First-principles data

Within LAK on r2SCAN geometries, ZnSe (F-43m) with Li on 3.12% of the Zn sites (6.9×10²⁰ cm⁻³) (periodic array of neutral dopants, at the undoped r2SCAN lattice, no spin-orbit coupling) (remark: the same calculation in HSE06 missed its lab check) is found to have a Burstein–Moss shift of the undoped host at the same hole concentration in the rigid-band approximation of 0.270 eV, a m_opt (pristine host, rigid-band model, equal hole density) of 0.718 m₀ and an unscreened ħω_p (undoped host, rigid bands, same hole concentration) of 1.15 eV.
Within rev-vdW-DF2, the band of the skeletal bend at C bonded to O, two Ru and W (mixed with the Ru-O stretch of O bonded to C and Ru; one mode per cell) at the reacting site after the step W(CO)5* → W(CO)4* + CO* (earlier: W(CO)6 dissociates at its bond to CO) on bare Ru(0001) (1.0 nm² cell) (remark: such values missed their lab check in r2SCAN+rVV10; the product may have lower forms) is found to have an ω_harm of 304 cm⁻¹.
an isolated Mo adatom at the A step of stepped Zn(0001) (square microfacet) was studied in r2SCAN+rVV10 (remark: this method missed its lab check on metal adatoms; the adatom is metastable, as it's lower once it enters or rearranges the surface; the adatom is partly embedded, or the surface buckles under it; probably depends on the cell's size; functionals disagree on its spin), where its adatom binding energy at the foot of the step, relative to the free atom (negative if bound) equals -3.360 eV.
Aluminum-site gold (Au_Al) in Al₃InAs₄ in P-43m (ordered phase of the alloy) was studied in DD-RSH-CAM, where its nearest-neighbour Au–As distance, charge state +1 equals 2.52 Å, its magnitude of the Au displacement from its lattice site for defect charge +1 equals 0.09 Å, its nearest-neighbour Au–As distance, charge state -2 equals 2.54 Å and its magnitude of the Au displacement from its lattice site for defect charge -2 equals 0.03 Å.